First-principles data

formula & symmetry & system & theory & result \\
\hline
BaIrP(201) surface & P2_13 & - & r²SCAN+rVV10 & surface energy 1.18 J/m² \\
tetragonal zircon bismuth vanadium tetraoxide(101) surface & I4_1/amd & - & r2SCAN meta-GGA & surface energy 0.46 J/m² \\
P3Pd2S(100) surface & Pbcn & - & r²SCAN+rVV10 & surface energy 0.26 J/m² \\
Mo3Al2Ge4 & C222 & - & r2SCAN meta-GGA & density 7.78 g/cm³; energy above competing phases 13 meV/atom; cohesive energy 4.61 eV/atom; states at Fermi level 0.54 per eV per atom \\
BRh2 & P4_2/mnm & - & HSE06 hybrid DFT & energy of formation -0.27 eV per atom \\
Cl6Mg2Ti & P-31m & - & r²SCAN+U+rVV10 & density 2.54 g/cm³; energy above competing phases 3 meV/atom \\
IrNbSn & F-43m & - & r2SCAN meta-GGA & calculated least direct gap 1.36 eV \\
LaPaO4 & P4/mmm & temperature: 300 & r2SCAN meta-GGA & lattice thermal conductivity along c at 300 K by the Boltzmann equation in r2SCAN 3.60 W/(m K) \\
Ba2MgTaO6 & Fm-3m & - & r²SCAN+rVV10, from the Fermi surface & mean plasma frequency 1.84 eV \\
Li2TaO3 & Immm & - & r²SCAN+rVV10, for the best-conducting or the mean polarisation & energy of the lowest plasmon for the best-conducting or the mean polarisation 2.92 eV \\
ZnAlRhO4 & Imma & - & r2SCAN meta-GGA & energy of formation -2.03 eV per atom \\
Ni7O21Sr9 & R-3c & temperature: 300 & Boltzmann equation in r²SCAN+U & mean width of the phonons, as a share of their frequency, in r2SCAN+U at 300 K 8.4 % \\